ZnIr2Se4 (space group Fd-3m), electrons by HSE06+SOC -> absolute Seebeck coefficient S(T = 300 K) at doping level N = 1e+18 cm⁻³ -508 μV/K, absolute Seebeck coefficient S(T = 300 K) at doping level N = 1e+19 cm⁻³ -312 μV/K, absolute Seebeck coefficient S(T = 300 K) at doping level N = 1e+20 cm⁻³ -140 μV/K, absolute Seebeck coefficient S(T = 300 K) at doping level N = 1e+21 cm⁻³ -55 μV/K
Ba4SrAu2O8 (space group I4/mmm), positive charge carriers (holes) by HSE06+SOC -> absolute Seebeck coefficient S(T = 300 K) at doping level N = 1e+18 cm⁻³ 629 μV/K, absolute Seebeck coefficient S(T = 300 K) at doping level N = 1e+19 cm⁻³ 432 μV/K, absolute Seebeck coefficient S(T = 300 K) at doping level N = 1e+20 cm⁻³ 241 μV/K, absolute Seebeck coefficient S(T = 300 K) at doping level N = 1e+21 cm⁻³ 98 μV/K